{"compound": "O vacancy with 2 added H atoms near the monoclinic HfO2(001)/amorphous SiO2 interface", "system": "defect depth 5.9 Å from interface 1, host m-HfO2", "method": "HISS", "remark": "one site in one model; a metastable level in HSE06; its depth differs with its charge; the same calculation in HSE06 missed its lab check", "ε(+2/+1) − E_VBM (monoclinic HfO2) [eV]": 5.87, "ε(+1/0) − E_VBM (monoclinic HfO2) [eV]": 3.69, "ε(0/-1) − E_VBM (monoclinic HfO2) [eV]": 6.16, "ε(-1/-2) − E_VBM (monoclinic HfO2) [eV]": 5.85, "ε(-2/-3) − E_VBM (monoclinic HfO2) [eV]": 6.32}